First-principles data

Pbcn-phase HfO2 supercell with 12.5 Al and 6.25 Ce substituents per 100 cation sites and 3.12 charge-compensating vacancies per 100 O sites, zero pressure, one Hf26Al4Ce2O62 SQS
functional: r²SCAN+rVV10
V per cation: 35.37 Å^3

CH3C(O)CHO(a) → CH3C(O)CO(a) + H(a) on the Cu(111) facet
functional: optB88-vdW//rev-vdW-DF2
remark: not checked against measurements
reaction energy for separately adsorbed reactants and products: 0.59 eV

Au adatom defect in free-standing monolayer MoTe2 (2H phase)
functional: dielectric-dependent range-separated hybrid r²SCAN
remark: a further charge may be stable
favoured charge state q for E_F in the middle of the gap: 0.00 e
upper end of the range of stable charges: 1 e
lowest thermodynamically stable charge state: -1 e

K2Au3 (space group Immm), r2SCAN structure, axes a < b < c
functional: HSE06
ballistic-limit conductance per cross-sectional area, current crossing the (111) plane: 0.325 ×10¹⁵ S/m²

low-density a-InGaZnO4 containing one V_O, ρ = 4.75 g cm⁻³, mean over samples
functional: HSE06 + transition-state theory with r²SCAN prefactors
remark: a learned potential made the glass; not checked against measurements
log₁₀(D / cm² s⁻¹) in charge state +2 at 100 °C: -23.0
log₁₀(D / cm² s⁻¹) in charge state +2 at 200 °C: -18.4
log₁₀(D / cm² s⁻¹) in charge state +2 at 300 °C: -15.4
log₁₀(D / cm² s⁻¹) in charge state +2 at 400 °C: -13.3

ordered Hf0.5Zr0.5O2 (space group Pc), Al_Zr defect, polar orthorhombic phase, Hf and Zr in alternate (001) planes, charge 0, spin 1/2, about C1 symmetry, nucleus: O with 1 Al at 1.99 Å, 1 Zr at 2.04 Å and 1 Hf at 2.15 Å, 2.45 Å from the atom with the most spin
functional: r²SCAN on HSE06 geometries
remark: a lower, rearranged state exists
eQV_zz/h at the ¹⁷O nucleus: -1.61 MHz
Voronoi spin population of the atom: 0.139 electrons

hydroxylated (-111) surface of monoclinic HfO2 with 2.3 terminal and 2.3 bridging OH groups per nm², Hf atom (in Br3Hf; bonded to 3 Br, and to 3 O of the surface) of the adsorbed product of the step O-H* + HfBr4 → O-HfBr3* + HBr, 0.76 nm⁻² coverage
functional: r²SCAN ΔSCF on r²SCAN+rVV10 geometries
remark: its lab check passed, but had no case like this; its calibration, in a metal, may not carry over; the product may have lower forms; less sure for a transition metal in a compound
E_B(Hf 4f7/2) (adsorbate-free surface E_vac = 0, calibrated to one experimental line): 21.84 eV

bare (110) face of molybdenum, reaction Ru(tmm)(CO)3 → C7H5O3Ru* + H* (by C-H scission; Ru(tmm)(CO)3 = tricarbonyl(trimethylenemethane)ruthenium) at a full inhibitor layer of butylphosphonic acid (bound by BuPO3H2 → PC4H10O3* + ½ H2; 5.9 per nm²), A = 1.54 nm² per cell
functional: r²SCAN+rVV10
remark: not checked against measurements; from a constrained structure, not a true saddle
saddle-point energy relative to the isolated reactants: 9.79 eV
reaction barrier from the adsorbed state: 10.16 eV
inhibitor-induced shift in transition-state energy (inhibited minus uninhibited surface, each at its best site): 14.97 eV

β-Ga2O3 (C2/m) with In on 2.5% of the Ga sites (9.5×10²⁰ cm⁻³), periodic array of neutral dopants, site beside 6 O, at the undoped r2SCAN lattice, no spin-orbit coupling
functional: TASK on r²SCAN geometries
remark: not checked against measurements
number of mobile carriers per dopant in the bands of the host: 0.00

cubic TiC, Ge_Ti defect
functional: PBEsol
remark: not checked against measurements
elastic dipole P, with P_ij = P δ_ij (positive for expansion of the host): 1.4 eV

F⁻-assisted hydrolysis of the Si–N bond in the silicon nitride cluster model SiF3-N(SiH3)2 in aqueous solution, extra explicit waters: 3, etchant: 1 M, mechanism: associative
functional: ωB97M-V/C-PCM//B3LYP-D4
remark: this method missed its lab check; no saddle was found, so a constrained structure stands in for it; in ωB97M-V/SMD it lies below a neighboring minimum, so is no barrier from that side
free energy of the Si–F bond-forming transition state TS1 relative to the isolated reactants at 25 °C: 32.8 kJ mol⁻¹

bare TiN(100) slab, reaction RuCp2 → C10H9Ru* + H* (by C-H scission, with the H going to the surface's N; RuCp2 = bis(cyclopentadienyl)ruthenium) at a full inhibitor layer of ethanol (bound by EtOH → C2H5O* + ½ H2; 6.7 per nm²), less one molecule per cell,, A = 1.78 nm² per cell
functional: optB88-vdW//r²SCAN+rVV10
remark: not checked against measurements
final-state energy with products adsorbed, relative to reactants at infinite separation: 1.61 eV

As2Se3 (space group C2/m), Zn_As defect, Wyckoff position 4i, 6-fold coordinated by Se, average bond length 2.68 Å
functional: HSE06 + a hydrogenic model with r²SCAN's band mass
remark: this method missed its lab check
E(0/-1) - E_VBM: 0.00 eV
E_CBM - E(0/-1): 1.02 eV

bare (110) face of tungsten, Mo(CO)6 adsorbed on a full inhibitor layer of aniline (bound by aniline → C6H6N* + ½ H2; 2.0 per nm²), less one molecule per cell,, A = 1.48 nm² per cell
functional: transition-state theory on optB88-vdW//r²SCAN+rVV10
remark: not checked against measurements; the adsorbed molecule has taken so much charge that it has all but reacted; with estimated vibrations
molecular desorption activation energy from the local Arrhenius slope at 250 °C: 4.61 eV
decadic logarithm of the molecular desorption rate constant in s⁻¹ at 150 °C: -35.5
decadic logarithm of the molecular desorption rate constant in s⁻¹ at 250 °C: -24.9
decadic logarithm of the molecular desorption rate constant in s⁻¹ at 350 °C: -17.8

gas-phase dissociative ionization e⁻ + FeCp(CO) → FeCp⁺ + CO + 2 e⁻
functional: B2GP-PLYP-D3(BJ)//ωB97X-D3(BJ)
remark: not checked against measurements; spin-contaminated
thermochemical onset at 0 K: 8.17 eV

oxygen vacancy (V_O) in amorphous gallium zinc oxide with Ga:Zn = 1:5, N = 150 atoms, sample 5
functional: r²SCAN + transition-state theory
remark: a learned potential made the glass; not checked against measurements
log₁₀(D / cm² s⁻¹) in charge state +2 at 100 °C: -20.6
log₁₀(D / cm² s⁻¹) in charge state +2 at 200 °C: -16.6
log₁₀(D / cm² s⁻¹) in charge state +2 at 300 °C: -13.9
log₁₀(D / cm² s⁻¹) in charge state +2 at 400 °C: -12.1

4H-SiC, Cl_C-O_i, 4H polytype, charge 0, spin 1/2, on the quasi-cubic site of C, about Cs symmetry, nucleus: Si with 4 C at 1.90 to 1.91 Å, 3.38 Å from the atom with the most spin
functional: HSE06
remark: the isotropic part lacks core polarization
²⁹Si Fermi contact term: -53.5 MHz
axial component b of the ²⁹Si hyperfine tensor (A∥ = a + 2b): -2.35 MHz

gas-phase dissociative electron attachment e⁻ + c-C5HF7 → C5F7⁻ (SMILES FC1=[C]C(F)(F)C(F)(F)C1(F)F) + H, parent molecule: 1,3,3,4,4,5,5-heptafluorocyclopentene
functional: r²SCAN-D4//ωB97X-D3(BJ)
remark: not checked against measurements
thermochemical onset at 0 K: 1.62 eV

gas-phase reaction Mo(CO)5 + HOSiH2OSiH2OH → MoH(OSiH2OSiH2OH)(CO)5, second reactant: a molecular model of a pair of neighbouring silanols; surface modeled: silica
functional: ωB97X-D3(BJ)
Hirshfeld atomic charge on molybdenum in reactant 1: 0.27 e
reacting H-O bond distance in reactant 2: 0.97 Å
H-O Mayer BO (reacting bond, reactant 2): 0.93

LaF3(0001), reaction La* + 3 F* + CH3OH(g) → La vacancy + LaF2(OCH3)(g) + HF(g) at a top La atom (originally bonded to 9 F), 1.33 nm² cell
functional: HSE06-D3(BJ)//r²SCAN+rVV10
remark: r2SCAN+rVV10 missed its lab check on which materials etch
overall ΔE per removed atom: 6.47 eV

amorphous InGaO_x (In/Ga = 1/1), O atom (bonded to 2 In and 1 Ga; to 1 In and 2 Ga without the defect; 3.35 Å from the defect) at an O vacancy (charge +2; the missing O was bonded to 1 In and 2 Ga; nearest metals In at 2.1 Å, Ga at 2.2 Å, Ga at 2.3 Å, Ga at 2.7 Å and Ga at 3.2 Å)
functional: r2SCAN
remark: such values missed their lab check; a learned potential made the glass; includes a lasting rearrangement of the glass
NQCC C_Q for ¹⁷O: 3.90 MHz
EFG asymmetry parameter η: 0.65

gas-phase dissociation HfCl3(NMe2) → HfCl3 + NMe2
functional: ωB97M-V//ωB97X-D3(BJ)
remark: not checked against measurements
BDE at 0 K: 4.21 eV

amorphous GaZnO_x (Ga/Zn = 1/1), O atom (bonded to 1 Ga and 2 Zn; 3.59 Å from the defect) at interstitial H (charge +1; as a hydroxyl; nearest metals Ga at 2.3 Å, Zn at 2.3 Å, Ga at 2.4 Å, Ga at 2.6 Å and Zn at 2.8 Å)
functional: HSE06 on r²SCAN geometries
remark: such values missed their lab check; a learned potential made the glass
NQCC C_Q for ¹⁷O: 4.68 MHz

CO2/AlN(10-10), clean surface, non-dissociative adsorption, θ = 1.08 nm⁻²
functional: r²SCAN+rVV10
remark: not checked against measurements
E_ads (negative for stable adsorption): -2.75 eV

N2H4* → NH2NH* + H* on Rh(111) precovered with 4.0 Cl/nm², in-plane cell area 1.01 nm²
functional: harmonic transition-state theory on RPBE//rev-vdW-DF2
200 °C forward rate constant, log10(k/s⁻¹): 3.5
300 °C forward rate constant, log10(k/s⁻¹): 5.2
400 °C forward rate constant, log10(k/s⁻¹): 6.4
log10 of the reverse rate constant in s⁻¹ at 300 °C, per site at unit coverages: 5.4

V_O defect in amorphous In-Ga-Zn oxide, In/Ga/Zn = 3/1/2, N = 168 atoms, sample 1
functional: DD-PBE0
remark: a learned potential made the glass; not checked against measurements; corrected for the glass's own relaxation
long-range E_m from the lowest-energy site in the +2 charge state: 1.35 eV

amorphous In-Ga-Zn oxide (In:Ga:Zn = 1:2:1), Ga atom (bonded to 4 O; to 5 O without the defect; 3.61 Å from the defect) at interstitial H (charge -1; as H on metal; nearest metals Ga at 1.7 Å, Zn at 1.7 Å, Ga at 2.5 Å, Zn at 2.7 Å and Ga at 3.0 Å)
functional: LAK on r²SCAN geometries
remark: such values missed their lab check; a learned potential made the glass; usually not the lowest form at this charge; includes a lasting rearrangement of the glass
⁷¹Ga quadrupole coupling constant (C_Q): -15.2 MHz

TaN (space group P-6m2)
functional: RPBE on rescaled r²SCAN geometries
remark: not checked against measurements
area-normalised bulk conductance in the ballistic limit ([10-10] direction, 300 K): 0.0413 ×10¹⁵ S/m²

atomic N adsorbed on Si(111), with one CH3 on each top Si atom, adsorbate density 0.87 nm^-2
functional: rev-vdW-DF2//r²SCAN+rVV10
remark: not checked against measurements; a bond of the surface opens
E_ads (negative for stable adsorption): -4.10 eV
adsorption energy relative to ½ N2: 1.05 eV

Ti_Hf point defect close to the interface of amorphous HfO2 on amorphous SiO2, 0.4 Å deep in the a-HfO2 layer measured from interface 2, bonded to 7 O
functional: TASK
remark: one site in one model; shallow levels aren't counted; includes a wider rearrangement of the stack
stable charge state at the a-HfO2 VBM: 0.00 e
thermodynamically stable charge state for E_F at the a-HfO2 CBM: -4 e

nitrogen-on-oxygen substitutional defect in amorphous indium-gallium-zinc oxide (In:Ga:Zn molar ratio of 2:1:2), O site, original bond lengths 1.98 Å (Zn), 2.08 Å (In), 2.09 Å (In), Fermi energy at the CBM, relative to ½N2 and ½O2
functional: HSE06
remark: a learned potential made the glass; not checked against measurements, and a related check on crystals missed; one site in one model
E_f (q = +1): 5.39 eV
E_f (q = -1): 3.97 eV

Ge (space group Fd-3m), ordered alloy with Si on 1 of 8 Ge sites, neutral Ge7Si cell of symmetry P-43m, in shear on (111) along [11-2], other stresses relaxed
functional: RPBE
remark: not checked against measurements; earlier instabilities weren't tested
theoretical strength in shear τ_th (first local maximum of the Cauchy stress): 5.24 GPa
engineering shear strain γ_m corresponding to the stress maximum: 24.5 %
Δτ_ideal/τ_ideal(pure host): 6.2 %